- BaRh2Zn [R3m], (11-20) surface, 4.4 Å film: r2SCAN+SOC theoretical band gap 0.0 eV
- Rb2ZrBr6 [Fm-3m]: GW (G₀W₀@r2SCAN) theoretical band gap 5.1 eV
- Rh5Ta4, slab model of the (100) surface, ≈8-Å-thick layer, film plane {110} in the underlying cubic frame, outermost Rh exchanged for Co: hybrid DFT (HSE06) theoretical band gap 0.0 eV
- AlZn4Ti5 [P4/mmm], (101) face, 8.3 Å slab: DFT (PBEsol) theoretical band gap 0.0 eV